Simulation summary

We ran ωB97X-D3(BJ) on the gas-phase reaction HfI4 + cyclo[CH2SiH2CH2SiH2] → Hf(CH2SiH2CH2SiH2I)I3 (second reactant: a molecular model of a carbosilane ring of two Si; surface modeled: a low-k organosilicate) (remark: the new group bends back onto the metal, which a surface may not allow; the bond is only partly broken in the product) and found that its Hf–I distance in the product (broken bond) is 3.05 Å, its Mayer bond index for the cleaved Hf-I bond in the product is 0.40, its Hf-C distance in the product (new bond) is 2.19 Å, its MBO of the newly formed Hf–C bond in the product is 1.03, its Si-I distance in the product (new bond) is 2.47 Å and its MBO of the newly formed Si–I bond in the product is 0.99. When the reaction Rh(CH2CHCH2)3(g) + 6 chd(g) → Rh(s) + 6 C6H6(g) + 3 CH3CHCH2(g) + 9/2 H2(g) (chd: 1,3-cyclohexadiene) is calculated with RPBE//rev-vdW-DF2 (remark: this method missed its lab check, putting depositions too far uphill), the ΔE_rxn (electronic) is -3.96 eV, the Δ_rG at 200 °C, p_i = 1 bar for every gas is -9.02 eV, the Δ_rG at 300 °C, p_i = 1 bar for every gas is -9.87 eV and the Δ_rG at 400 °C, p_i = 1 bar for every gas is -10.73 eV. We ran r2SCAN+rVV10 on the reaction Zr* + 4 F* + Al(CH3)3(g) → ZrF3(CH3)(g) + AlF(CH3)2(g) at the added Zr atom (originally bonded to 6 F) on β-ZrF₄(100) with one extra ZrF₄ unit (cell area 1.54 nm²) (remark: this method missed its lab check on which materials etch) and found that its energy of the overall reaction per atom removed is 2.25 eV. We ran r2SCAN+rVV10 on polar orthorhombic (Pca21) HfO2 with In on 6.25% of the cation sites and compensating vacancies on 1.56% of the O sites (stress-free, one quasi-random Hf30In2O63 cell, single domain, axis 1 the long one and 3 along the polarization as counted from fluorite) and found that its clamped-ion term e33^(0) is 0.58 C/m², its e33 (internal-strain contribution) is -1.77 C/m² and its C33 (clamped-ion) is 451 GPa. We ran HSE06 on Sn migration by the vacancy mechanism in zinc-blende GaAs (F-43m) (path: the lowest for long-range travel, on Ga's site, paired with a vacancy of Ga, charge -2) (remark: a rival form or path lies close; the same calculation in r2SCAN missed its lab check) and found that its ΔP_min, lowest principal value of the transition-state elastic dipole tensor less the orientational average of the ground-state one (P > 0 for expansion) is -3.2 eV, its ΔP_2 (ΔP_1 ≤ ΔP_2 ≤ ΔP_3), principal values of the saddle-point elastic dipole minus the orientation-averaged ground-state dipole, positive = expansive is 0.0 eV and its maximum eigenvalue of the elastic dipole difference P_saddle − ⟨P_gs⟩, with ⟨ ⟩ the average over orientations (positive = expansive) is 5.5 eV. We ran r2SCAN+rVV10 on α-quartz SiO₂(0001), geminal silanol coverage 9.7 nm⁻², after Cl replacement of 9.7 nm⁻² OH (cell area 1.44 nm²) (remark: a rebuilt layer, which a real surface needn't reach) and found that its vacuum-referenced valence-band maximum (VBM) of the slab is -8.07 eV and its conduction band minimum of the slab relative to vacuum is -2.21 eV. We ran HSE06 on interstitial H in a stack of monoclinic HfO2(010) between Mo(110) electrodes (3.2 Å inside the electrode from interface 1, 9.4×10¹³ per cm²) (remark: one site in one model) and found that its net atomic charge of H from Bader analysis is -0.54 e. When a freestanding NW (wire axis ∥ [111], D = 0.94 nm) of molybdenum (#229) (12 atoms per unit cell) is calculated with r2SCAN (remark: this method missed its lab check on elements' work functions; magnetic here, unlike the bulk, perhaps spuriously), the electron work function is 4.22 eV. When a Ga atom (bonded to 4 O; 3.49 Å from the defect) at an O vacancy (charge +2; the missing O was bonded to 3 In; nearest metals In at 2.3 Å, In at 2.4 Å, In at 3.0 Å, Ga at 3.5 Å and In at 3.6 Å) in low-density amorphous structure of InGaZnO₄ at 5.53 grams per cubic centimetre is calculated with r2SCAN (remark: such values missed their lab check; a learned potential made the glass; includes a lasting rearrangement of the glass), the C_Q (e²qQ/h) of ⁷¹Ga is -15.3 MHz and the asymmetry parameter η of the electric field gradient tensor is 0.25. We ran rev-vdW-DF2 on IrO₃ on Ir(211) and found that its shortest bond from adsorbate Ir to surface Ir is 2.76 Å, its shortest O–Ir bond length between adsorbate and surface is 1.89 Å and its longest Ir-O bond length in the adsorbate is 1.95 Å. When the gas-phase dissociation SnH3(NHMe)⁺ → SnH2(NHMe)⁺ + H is calculated with ωB97M-V//ωB97X-D3(BJ) (remark: not checked against measurements), the dissociation energy at 0 K is 1.82 eV. We ran scalar-relativistic LDA on an isolated pair of neutral Te and La atoms (lowest electronic state found, head-on collision, by centre-of-mass energy) (remark: not checked against measurements) and found that its closest-approach distance at 1 eV is 2.062 Å, its closest-approach distance at 3 eV is 2.003 Å, its closest-approach distance at 10 eV is 1.859 Å, its closest-approach distance at 30 eV is 1.630 Å, its closest-approach distance at 100 eV is 1.310 Å and its closest-approach distance at 300 eV is 1.017 Å. When near-interfacial V_O defect containing 2 added H atoms, a-HfO₂ on a-In₂O₃ (at a depth of 2.4 Å in amorphous In₂O₃ from interface 1) is calculated with r2SCAN (remark: one site in one model; a lower structure may be missing; the passivant doesn't stay bonded at the defect; a nearby site is lower; a lower state of another sort isn't counted; not checked against measurements), the −ΔE for the capture of 2 free H atoms, E_F at the VBM of a-In₂O₃ is 8.07 eV, the energy required to remove 2 H as free atoms, with E_F at the mid-gap of amorphous In₂O₃ is 6.94 eV and the E_b relative to 2 free H atoms (positive if bound), E_F at the CBM of a-In₂O₃ is 5.82 eV. When Ta(NMe2)5 adsorbed on Si(100)-(2×1), with one NH2 and one H on each dimer, and every NH2 on the same side of the row (coverage 0.85 per nm², intact) is calculated with r2SCAN+rVV10, the E_def,surf is 0.02 eV, the E_def(adsorbate) is 0.02 eV, the adsorbate-surface interaction energy E_int at the adsorbed geometry is -0.69 eV and the nonlocal dispersion contribution to the adsorption energy is -0.56 eV. When an O atom (bonded to 4 In at 2.06 to 2.45 Å) (the higher in coupling of 2 such) in amorphous In2O3 (defect-free, quenched sample 2) is calculated with r2SCAN with semicore states (remark: such values missed their lab check; a learned potential made the glass), the ¹⁷O quadrupole coupling C_Q (eQV_zz/h) is 2.94 MHz. We ran r2SCAN+rVV10 on hexafluorobutadiene adsorbed on bare RuAl(110) (molecularly adsorbed at 1.00 per nm²) (remark: at best metastable, as a reacted form is lower in r2SCAN+rVV10) and found that its shortest bond from adsorbate C to surface Ru is 2.08 Å, its maximum adsorption-induced C–C bond length change is 0.111 Å and its maximum adsorption-induced C–F bond length change is 0.059 Å.